We ran PET-OMAD-S (machine-learned potential) on InMgSb (space group No. 160) and found that its C44 is 18.21 GPa, its ν$_{H}$ is 0.346, its polycrystalline longitudinal sound velocity is 3.193 km/s, its shear sound speed (polycrystalline) is 1.548 km/s and its Debye characteristic temperature from elastic data is 173.0 K. When CaSnCl$_{6}$ (space group No. 148) is calculated with PET-OMat-S (machine-learned potential), the C44 is 16.57 GPa, the ν$_{H}$ is 0.225, the polycrystalline longitudinal sound velocity is 3.353 km/s, the shear sound speed (polycrystalline) is 1.997 km/s and the Debye characteristic temperature from elastic data is 216.8 K. When MgZnGe (space group No. 194) is calculated with DFT-HSE06, the C44 is 9.74 GPa, the ν$_{H}$ is 0.361, the polycrystalline longitudinal sound velocity is 4.039 km/s, the shear sound speed (polycrystalline) is 1.882 km/s and the Debye characteristic temperature from elastic data is 237.0 K. We ran PET-OMAD-S (machine-learned potential) on BaAgIn6 (space group P4/mmm) and found that its C44 is 19.65 GPa, its ν$_{H}$ is 0.337, its polycrystalline longitudinal sound velocity is 3.007 km/s, its shear sound speed (polycrystalline) is 1.492 km/s and its Debye characteristic temperature from elastic data is 166.2 K.